First-principles data

According to PBEsol+D3(BJ), C26H26Cl2N2S3 (space group P-1, No. 2) has a calculated lowest direct bandgap of 1.021 eV. According to r2SCAN meta-GGA, K3AsP2 (space group C2/c) (+1.6% uniaxial strain along [100]) has a calculated lowest direct bandgap of 0.830 eV. At the DFT (PBEsol) level, MgTiF6 (space group P-31c, No. 163) (+1.5% uniaxial strain along [0001]) shows a calculated lowest direct bandgap of 4.857 eV. At the evGW0@r²SCAN level, LiTaO3 (space group R-3c) (+6.75% shear strain between [0001] and [1-100]) shows a calculated lowest direct bandgap of 4.873 eV. When unstrained LiTaO3 (R3c) is measured, the smallest direct gap is 4.9 eV (298 K). At the SCAN level, chalcopyrite CuGaSe2 (space group I-42d, No. 122) (-1.6% biaxial strain in the (110) plane) shows a calculated lowest direct bandgap of 0.518 eV. Experimentally, unstrained CuGaSe2 (chalcopyrite, I-42d) has a band gap of 1.7 eV (298 K). According to r²SCAN+D3(BJ), Al3PAs2 (space group I-4m2, No. 119) (on the lattice of Ga3PAs2) has a calculated lowest direct bandgap of 2.183 eV. At the r2SCAN meta-GGA level, CaIn2Te4 (space group I422, No. 97) (-4.5% biaxial strain in the (001) plane, other dimensions held) shows a calculated lowest direct bandgap of 1.174 eV. At the HSE06 hybrid DFT level, ordered PtSn0.5Ge0.5Se (space group P21, No. 4) shows a calculated lowest direct bandgap of 1.161 eV. At the HSE06+D3 level, NO2 (space group P-1, No. 2) (at 6 GPa) shows a calculated lowest direct bandgap of 3.841 eV. According to HSE06 hybrid DFT, ordered In0.25Ga0.75P (space group P3m1, No. 156) (-3% biaxial strain in the (10-10) plane) has a calculated lowest direct bandgap of 1.392 eV. According to HSE06 hybrid DFT, Tl2ZnS2 (space group Ibam, No. 72) has a calculated lowest direct bandgap of 1.897 eV. According to r2SCAN meta-GGA, ordered Hg0.5Zn0.5O (space group R-3m, No. 166) has a calculated lowest direct bandgap of 1.108 eV. According to TASK, InGeTe3 (space group P-31m) (+1% biaxial strain in the (0001) plane) has a calculated lowest direct bandgap of 1.467 eV. At the vdW-DF2 level, Sn2Ge3Se5 (space group Immm) shows a calculated lowest direct bandgap of 0.194 eV. According to GW (G₀W₀@PBE), rock-salt KCl (space group Fm-3m) has a calculated lowest direct bandgap of 8.140 eV. As measured, it has a band gap of 8.4 eV (direct). At the HISS level, AgNCO (space group Cmcm) shows a calculated lowest direct bandgap of 4.077 eV.